{"formula": "Nb2CSn MAX phase", "case": "C(i)⁰ center, 32 atoms per supercell, pure elements as reference", "xc": "r2SCAN meta-GGA", "remark": "doubtful: it includes the strain energy of another functional's geometry", "formation enthalpy [eV]": 3.2}
{"formula": "Ga5BiAl2O12", "sg": "R3", "xc": "SevenNet-l3i5 (machine-learned potential)", "average volume per atom [Å³/atom]": 10}
{"formula": "rubidium lanthanum chloride RbLaCl4", "sg": "R-3m, no. 166", "xc": "GGA-PBE", "remark": "without LO-TO splitting", "ω_max(Γ) [cm^-1]": 232}
{"formula": "SnO2", "sg": "P3121", "case": "(0001) surface, 8.3 Å film", "xc": "GGA-PBEsol", "E_surf [J m-2]": 0.5}